According to HSE06+D3(BJ), an ultrathin sheet of hafnium tantalum titanium selenide HfTaTi<sub>2</sub>Se<sub>8</sub> in C2/m (layer number N = 1) (remark: doubtful: it includes the strain energy of another functional's geometry) has a formation energy of -1.06 eV per atom.
According to SevenNet-0 (machine-learned potential), the zirconium cobalt germanide Zr<sub>2</sub>CoGe<sub>2</sub> in C2/m has a formation energy of -0.76 eV per atom.
At the MACE-MPA-0 (machine-learned potential) level, Ag<sub>2</sub>AlBO<sub>4</sub> in I-4 shows a formation energy of -1.79 eV per atom.
At the PET-OMat-S (machine-learned potential) level, PrGeSi in Imma shows a formation energy of -0.60 eV per atom.
According to SevenNet-0 (machine-learned potential), the La-Au-Ag compound LaAu<sub>4</sub>Ag<sub>2</sub> in I4/mmm has a formation energy of -0.45 eV per atom.
At the r2SCAN-L level, the Ti-Zn-Ga compound Ti<sub>4</sub>ZnGa<sub>11</sub> in P4mm (remark: doubtful: it includes the strain energy of another functional's geometry) shows a formation energy of -0.33 eV per atom.
According to LDA, the strontium tin oxide Sr<sub>2</sub>SnO<sub>4</sub> in P4<sub>2</sub>/ncm (remark: doubtful: it includes the strain energy of another functional's geometry) has a formation energy of -2.79 eV per atom.
At the MACE-MPA-0 (machine-learned potential) level, tetragonal Heusler MnRh<sub>2</sub>Sb shows a formation energy of -0.37 eV per atom.
At the PET-MAD-S 1.6+D3(BJ) (machine-learned potential) level, ZnHg<sub>2</sub>In<sub>3</sub>P<sub>3</sub>S<sub>3</sub> in Cm shows a formation energy of -0.46 eV per atom.
At the GGA-PBEsol level, ordered CdS<sub>0.4</sub>Se<sub>0.6</sub> in C2 shows a formation energy of -0.60 eV per atom.
At the LDA level, the vanadium molybdenum silicide VMoSi<sub>4</sub> in Cmme shows a formation energy of -0.50 eV per atom.
At the WC level, Ga<sub>4</sub>Al<sub>2</sub>PSb<sub>3</sub>As<sub>2</sub> in P1 (remark: doubtful: it includes the strain energy of another functional's geometry) shows a formation energy of -0.21 eV per atom.
At the r²SCAN level, the palladium thallium chloride PdTl<sub>2</sub>Cl<sub>6</sub> in Fm-3m shows a formation energy of -0.92 eV per atom.
At the PET-OMat-S (machine-learned potential) level, the barium magnesium phosphide Ba<sub>2</sub>MgP<sub>2</sub> in Cmc2<sub>1</sub> shows a formation energy of -0.99 eV per atom.
At the HSE06+D3(BJ) level, an ultrathin sheet of niobium telluride NbTe<sub>2</sub> in P6<sub>3</sub>/mmc (layer number N = 1) (remark: doubtful: it includes the strain energy of another functional's geometry) shows a formation energy of -0.26 eV per atom.
According to vdW-DF-cx, the Au-Ga-Sn compound Au<sub>2</sub>GaSn<sub>2</sub> in Cmc2<sub>1</sub> (remark: doubtful: it includes the strain energy of another functional's geometry) has a formation energy of -0.03 eV per atom.